Within r²SCAN, TaMn4Al3(110) surface (P4/mmm) (6.3 Å thick) is found to have a mean nearest-neighbor separation of 2.588 Å, an extent of the slab's atomic coordinates along the surface normal of 4.710 Å and a shortest interatomic distance d_min of 2.575 Å.
Within HSE06, LiReO3 (R3c) is found to have a density of electronic states g(E) within roughly 0.2 eV on either side of the Fermi level of 0.374 states/eV per atom.
Within LDA, Pb4SSe3(010) surface (C2/m) (6.4 Å thick) is found to have a WF of 4.5 eV.
SnSi2O6 (C222) was studied in MACE-MPA-0 (machine-learned potential) (remark: doubtful: the cell and its end members may not have kept one structure), where its enthalpy of mixing ΔH_mix from the P6222 end members SiO2 and SnO2 equals 6.709 meV/atom.
A neutral rhodium interstitial in La3Rh2Pt7 (C2/m) (36-atom host supercell) was studied in PBEsol, where its density of electronic states g(E) within roughly 0.4 eV on either side of the Fermi level equals 0.674 states/eV per atom.
Within r²SCAN, CaGa2Sn(001) surface (Pnma) (11.3 Å thick) is found to have an E_surf of 0.6 J m-2.
Within r²SCAN, Al2Ga2N2PSb (Amm2) is found to have a computed VBM–CBM gap of 0.0 eV.
Within LDA, Li4Si2Se5S (Cm) is found to have a computed VBM–CBM gap of 2.2 eV.
A silicon dopant on a gallium site in Sc3GaN4 (C2/m) (1 of 4 replaced) was studied in GAM, where its substitution energy equals 0.0 eV.
The (110) surface of MgScNiCu (F-43m) (8.8 Å film) was studied in PET-OMat-S (machine-learned potential), where its E_surf equals 1.2 J m-2.
Within PBEsol, the (110) surface of Sr2AgBi (Fm-3m) (11.2 Å film) is found to have a WF of 2.9 eV.
An iron dopant on a copper site (site 4 of 5) in CoCu7 (P2/m) (1 of 28 replaced) was studied in r2SCAN+rVV10, where its density of electronic states g(E) within roughly 0.4 eV on either side of the Fermi level equals 0.418 states/eV per atom, its spin polarization near the Fermi level equals -33.30 %, its total magnetic moment per cell equals 10.19 μ_B and its highest spin moment of any atom equals 3.091 μ_B.
A neutral vanadium monovacancy (next to 1 Co and 13 V) in V8Co (I4/mmm) (supercell size: 27 atoms, chemical potential limit: Co-rich) was studied in r²SCAN, where its ΔE_f equals 2.6 eV.
Mn substituting for Nb in NbRu2Al (Fm-3m) (1 in 8) was studied in HSEsol, where its density of electronic states g(E) within roughly 0.4 eV on either side of the Fermi level equals 0.095 states/eV per atom, its spin polarization near the Fermi level equals 60.22 %, its total magnetic moment per cell equals 2.06 μ_B and its highest spin moment of any atom equals 3.682 μ_B.
Within PBEsol, Zn25Fe2Se27 (R3m) (far pair) (remark: doubtful: the cells may differ in a second way, such as a distortion that only some of them made, so their differences needn't come from the stated change) is found to have a pair binding energy (negative = bound) of -0.032 eV.
Within HSE06, an arsenic dopant on a nitrogen site in Ti4SnSiN2 (P-6m2) (1 of 8 replaced) is found to have a substitution energy of 4.2 eV.
Within r²SCAN, the (100) surface of ScInCrF6 (C2) (5.8 Å film) is found to have a highest spin moment of any atom of 3.235 μ_B.
Within PBEsol, cubic titanium(IV) carbide is found to have a density of electronic states g(E) within roughly 0.4 eV on either side of the Fermi level of 0.162 states/eV per atom.
Ba2SrCl6 (Immm) was studied in HISS, where its computed smallest direct gap equals 7.395 eV.
The (001) surface of Mg2GeSi2O8 (C2/m) (22.9 Å film) was studied in HSE06, where its electron affinity (EA) equals 3.5 eV.
The (001) surface of RbSb (P212121) (19.1 Å film) was studied in optB86b-vdW, where its IP equals 2.4 eV.
Within HSE06, a neutral molybdenum-on-tin antisite defect (site 1 of 2) in NbMoSn2S8 (Pmm2) (24-atom host supercell) is found to have a density of electronic states g(E) within roughly 0.4 eV on either side of the Fermi level of 0.282 states/eV per atom.
CaMg2Rh (Pnma) was studied in SCAN+rVV10, where its density of electronic states g(E) within roughly 0.4 eV on either side of the Fermi level equals 0.457 states/eV per atom.
Within SOGGA, Hf3P(010) surface (Cmcm) (10.2 Å thick) (remark: doubtful: it includes the strain energy of another functional's geometry) is found to have an E_surf of 2.2 J m-2.
Within WC, metallic silver (Ag) (Fm-3m) (remark: doubtful) is found to have a density of electronic states g(E) within roughly 0.4 eV on either side of the Fermi level of 0.320 states/eV per atom.
Within r²SCAN, Zr4CN3(11-20) surface (P-3m1) (8.0 Å thick) is found to have a mean nearest-neighbor separation of 2.180 Å, an extent of the slab's atomic coordinates along the surface normal of 6.396 Å and a shortest interatomic distance d_min of 2.082 Å.
A 2D slab of zirconium(I) chloride (ZrCl) (P-3m1) (number of layers: 3) was studied in r2SCAN+SOC, where its WF equals 4.5 eV.
A cobalt dopant on a palladium site in WPdNi6 (P4/mmm) (1 of 4 replaced) was studied in PBEsol, where its lattice parameter a equals 3.577 Å, its cell length c equals 7.120 Å, its average distance from the dopant site to its 12 nearest neighbors equals 2.500 Å and its relative change in mean atomic volume equals -1.007 %.
Within rMS-RPBEl, Sr2Ir2CuSi3 (Amm2) is found to have a density of electronic states g(E) within roughly 0.4 eV on either side of the Fermi level of 0.401 states/eV per atom.
Sc5CoAg4(110) surface (P4/mmm) (9.2 Å thick) was studied in r²SCAN, where its E_surf equals 1.3 J m-2.
YZnAl (P-62m) was studied in PBEsol, where its crystal density equals 5.116 g/cm³, its mean nearest-neighbor separation equals 2.759 Å, its lattice parameter a equals 6.944 Å, its cell length c equals 4.227 Å and its mean bond length at the Y site for 15-fold coordination equals 3.248 Å.
Within r²SCAN, a neutral Hf-on-Fe antisite in MnFeHfSi2 (I-4m2) (25-atom cell) is found to have a density of electronic states g(E) within roughly 0.4 eV on either side of the Fermi level of 0.396 states/eV per atom, a spin polarization near the Fermi level of -1.13 %, a total magnetic moment per cell of 19.99 μ_B and a highest spin moment of any atom of 2.717 μ_B.